Simulation summary

crystal	symmetry	case	theory	remark	result
(100) Co2NiAl5 surface	I4mm	9.9 Å thick film	HSE12	-	work function 4.56 eV
BaGa2Al4	Cmmm	(110) surface, 8.6 Å film	HSE06 hybrid DFT	doubtful: it includes the strain energy of another functional's geometry	surface energy 0.66 J/m2
(100) VAu3 surface	P4/nmm	4.7 Å thick film	r2SCAN meta-GGA	-	work function 4.61 eV
h-tungsten trioxide	P6/mmm	Ag on the W site, 16.7% Ag-doped	r2SCAN meta-GGA	-	lattice constant a 7.404 Å; lattice constant c 3.810 Å; mean distance from the doped site to its 6 nearest neighbours 1.990 Å; change in volume per atom 0.974 %